Simulation summary

Task: estimate the PW91 result for a (111) slab of copper (Cu) (t_film = 8.3 Å) (remark: doubtful: it includes the strain energy of another functional's geometry).
Answer: surface energy 1.29 J/m²
Experiment gives Cu (Fm-3m) a mean surface energy of 1.725 J/m² (crystal-vapor).

Q: What does GGA-PBE give for a (001) slab of ordered W₀.₅Mo₀.₅ (P2₁/m) (t_film = 5.2 Å)?
A: The surface energy is 2.96 J/m².

Q: What does GGA-PBEsol give for a (100) slab of tetragonal zirconium(IV) oxide (t_film = 10.9 Å) (remark: doubtful: it includes the strain energy of another functional's geometry)?
A: The surface energy is 1.10 J/m².
In the lab, ZrO2 (tetragonal, P42/nmc) shows a mean surface energy of 0.9 J/m² (nanostructure, surface enthalpy, nanocrystalline samples, area from XRD crystallite size, oxide melt solution calorimetry).

Q: What does PW91 give for a (110) slab of Heusler NbRu₂Al (t_film = 6.6 Å) (remark: doubtful: it includes the strain energy of another functional's geometry)?
A: The surface energy is 2.47 J/m².

Q: What does EAM (force field) give for a (100) slab of NiCu₆ (C2/m) (t_film = 4.2 Å)?
A: The surface energy is 2.29 J/m².

Q: What does GGA-PBEsol give for a (010) slab of CoNiB (Ima2) (t_film = 9.8 Å)?
A: The surface energy is 3.24 J/m².

Task: estimate the LDA result for a (001) slab of Ru₂Al₃ (I4/mmm) (t_film = 14.3 Å) (remark: doubtful: it includes the strain energy of another functional's geometry).
Answer: surface energy 1.49 J/m²

Task: estimate the GGA-PBE result for a (001) slab of MoSBr (F4̄3m) (t_film = 5.0 Å).
Answer: surface energy 0.27 J/m²